crystal; symmetry; system; theory; remark; result
Li2SiMoTe6; No. 8; -; HSE06; -; "computed widest gap in the density of states around EF 0.617 eV; computed gap between the highest occupied and lowest unoccupied levels 0.617 eV"
ZnO; F-43m; N substituting for O, 6.25% N; r²SCAN; -; "lattice parameter a 4.561 Å; average distance from the dopant site to its 4 nearest neighbors 1.929 Å; ΔV_atom/V_atom -0.204 %"
tantalum disulfide; No. 166; substitutional nitrogen on the sulfur site (site 2 of 2), 1 in 16; LDA; -; DOS within ~0.4 eV of EF 0.407 states/eV per atom
ordered Al0.75Ga0.25Te0.25Se0.25S0.5; No. 1; -; SevenNet-l3i5 (machine-learned potential); -; "vt (polycrystal) 2.122 km/s; elastic-constant Debye temperature TD 235.9 K"
PbSiC2; No. 156; substitutional gallium on the silicon site (site 1 of 3), 11.1% Ga; PBEsol; -; computed gap between the highest occupied and lowest unoccupied levels 0.000 eV
Hf2CSn MAX phase; P63/mmc; neutral Sn-on-Hf antisite, 32-atom cell, from the pure elements; PBE; doubtful: it includes the strain energy of another functional's geometry; formation energy 4.72 eV
CaInAl2As; P3m1; (11-20) surface, 8.8 Å film; PET-OMat-S (machine-learned potential); -; surface energy 0.39 J/m^2
CuAu-ordered GaP0.5As0.5; No. 115; under +1% of biaxial strain in the (001) plane; PBE; -; "lattice parameter a 4.017 Å; length of lattice vector c 5.577 Å"
ordered RuBr1.5I1.5; No. 38; substitutional chlorine on the iodine site (site 2 of 2), 1 in 12; rev-vdW-DF2; doubtful; DOS within ~0.4 eV of EF 0.643 states/eV per atom
tin dioxide; -; (010) film, about 12 Å thick, with Se for the outermost O; PBE; -; computed Eg 0.00 eV
InAlO3; No. 155; -; PBE; -; volume 10.9 A^3/atom
RuNiSi2; No. 123; (110) facet, 8.2 Å film; r²SCAN; doubtful: it includes the strain energy of another functional's geometry; surface energy 1.10 J/m^2
LiZnP; -; (110) film, about 14 Å thick, with In for the outermost Li; PBE+D3(BJ); -; ionization potential 3.89 eV
Zn6Te2S3Se; No. 25; -; PBEsol; -; "harmonic mean of the directional hole effective masses 0.250 m₀; energy relative to the composition-weighted average of Zn6S5Se and Zn6Te5Se in their P-4m2 forms 39.88 meV/atom"
K4SnI6; No. 55; -; PBEsol; -; harmonic mean of the directional hole effective masses 1.951 m₀
δ-molybdenum mononitride; No. 186; substitutional boron on the nitrogen site (site 2 of 2), 12.5% B; revTPSS; -; DOS within ~0.4 eV of EF 0.467 states/eV per atom